formula & functional & interatomic distance R(Pt-I) of the newly created bond in the first product [Å] & Mayer's bond order for the new platinum-iodine bond in the first-listed product & Hirshfeld partial charge on the Pt atom of the first product [e] & H–C internuclear separation for the new bond in the second-listed product [Å] & Mayer bond order (MBO) of the newly formed H–C bond in the second product \\
\hline
gas-phase protolysis Pt(MeCp)(CH3)3 + HI → Pt(MeCp)(CH3)2I + CH4 & ωB97X-D3(BJ) & 2.59 & 0.82 & 0.45 & 1.10 & 1.00 \\